Simulation summary

Within r2SCAN meta-GGA, MnPd15Sn4 (space group P4/mmm) is found to have a mean Bader charge (Mn) of 0.97 e, a mean Bader charge (Pd) of -0.30 e and a mean Bader charge (Sn) of 0.88 e.
Within r2SCAN meta-GGA, GeMg$_{2}$Rh$_{4}$Zr (space group #123) is found to have a mean Bader charge (Mg) of 1.59 e, a mean Bader charge (Zr) of 1.65 e, a mean Bader charge (Rh) of -1.25 e and a mean Bader charge (Ge) of 0.17 e.
YPSe (space group Pnma) was studied in r2SCAN meta-GGA, where its mean Bader charge (Y) equals 1.89 e, its mean Bader charge (P) equals -0.62 e and its mean Bader charge (Se) equals -1.26 e.
Ag$_{2}$O$_{7}$Pu$_{2}$ (space group #12) was studied in r²SCAN+U, where its mean Bader charge (Ag) equals 0.80 e, its mean Bader charge (Pu) equals 2.65 e and its mean Bader charge (O) equals -0.99 e.
Within r2SCAN meta-GGA, tetragonal H$_{2}$Zr is found to have a mean Bader charge (Zr) of 1.60 e and a mean Bader charge (H) of -0.80 e.
Ni3GaGe3 (space group R-3) was studied in r2SCAN meta-GGA, where its mean Bader charge (Ni) equals -0.26 e, its mean Bader charge (Ga) equals 0.42 e and its mean Bader charge (Ge) equals 0.12 e.
Within r2SCAN meta-GGA, Ca2Au3Zn (space group Pmm2) is found to have a mean Bader charge (Ca) of 1.45 e, a mean Bader charge (Au) of -0.97 e and a mean Bader charge (Zn) of 0.01 e.
Within r2SCAN meta-GGA, KBiTiO4 (space group P21/c) is found to have a mean Bader charge (K) of 0.84 e, a mean Bader charge (Bi) of 1.93 e, a mean Bader charge (Ti) of 2.26 e and a mean Bader charge (O) of -1.26 e.
Al$_{2}$MnRh$_{3}$ (space group #164) was studied in r2SCAN meta-GGA, where its mean Bader charge (Mn) equals 0.85 e, its mean Bader charge (Rh) equals -1.61 e and its mean Bader charge (Al) equals 2.00 e.
Within r2SCAN meta-GGA, AuCuMgY (space group #216) is found to have a mean Bader charge (Y) of 1.68 e, a mean Bader charge (Mg) of 1.53 e, a mean Bader charge (Cu) of -1.12 e and a mean Bader charge (Au) of -2.08 e.
Within r²SCAN+rVV10, C12H14N2O10U (space group P-1) is found to have a mean Bader charge (N) of -1.31 e, a mean Bader charge (H) of 0.41 e, a mean Bader charge (U) of 3.12 e, a mean Bader charge (C) of 0.47 e and a mean Bader charge (O) of -1.19 e.
ordered Cs$_{0.5}$Li$_{0.5}$NH$_{2}$SO$_{3}$ (space group #2) was studied in r2SCAN meta-GGA, where its mean Bader charge (Cs) equals 0.92 e, its mean Bader charge (Li) equals 0.91 e, its mean Bader charge (N) equals -1.38 e, its mean Bader charge (H) equals 0.45 e, its mean Bader charge (S) equals 3.89 e and its mean Bader charge (O) equals -1.45 e.
Within r2SCAN meta-GGA, Ca3YAu4 (space group Im-3m) is found to have a mean Bader charge (Ca) of 1.39 e, a mean Bader charge (Y) of 1.72 e and a mean Bader charge (Au) of -1.47 e.
As$_{2}$Cl$_{9}$Cs$_{3}$ (space group #164) was studied in r²SCAN+rVV10, where its mean Bader charge (Cs) equals 0.88 e, its mean Bader charge (As) equals 1.36 e and its mean Bader charge (Cl) equals -0.60 e.
C$_{12}$H$_{9}$NO$_{4}$S$_{2}$ (space group #2) was studied in r²SCAN+rVV10, where its mean Bader charge (C) equals -0.02 e, its mean Bader charge (H) equals 0.15 e, its mean Bader charge (O) equals -1.37 e, its mean Bader charge (N) equals -1.44 e and its mean Bader charge (S) equals 2.93 e.
Ba2YCrO6 (space group Fm-3m) was studied in r²SCAN+U, where its mean Bader charge (Ba) equals 1.58 e, its mean Bader charge (Y) equals 2.17 e, its mean Bader charge (Cr) equals 2.23 e and its mean Bader charge (O) equals -1.26 e.